| formula | symmetry | system | theory | B_0 [GPa] |
|---|---|---|---|---|
| AlInTi2 | No. 123 | - | PBEsol | 114 |
| Bi4CaO6Br2 | No. 139 | - | HSE06+D3(BJ) | 58 |
| InTi2Si | No. 123 | - | r2SCAN | 120 |
| La2CaGeO6 | No. 148 | - | HSE06 | 127 |
| Cu3Ag7 | No. 12 | - | EAM (force field) | 115 |
| SnSi3Te8 | No. 5 | - | MACE-MPA-0 (machine-learned potential) | 13 |
| TeSe | No. 225 | - | PBEsol | 70 |
| Sn3Cr | No. 139 | - | PET-OMat-S (machine-learned potential) | 54 |
| Mg4HgS5 | No. 82 | - | PET-OMat-S+D3(BJ) (machine-learned potential) | 59 |
| InAl3P4S12Se4 | No. 1 | - | SevenNet-0+D3(BJ) (machine-learned potential) | 26 |
| AlAg2Ti | No. 225 | - | HISS | 127 |
| Fe2IrB3 | R32 | - | r2SCAN | 311 |
| Cs3KI4 | No. 65 | - | LDA | 14 |
| PdNiYb2Sb2 | No. 115 | on the lattice of Yb2PdPtSb2 | SevenNet-l3i5 (machine-learned potential) | 52 |
| PdGe4 | No. 152 | - | PET-OMat-S (machine-learned potential) | 77 |
| Pt5Mn3 | No. 10 | - | PBEsol | 215 |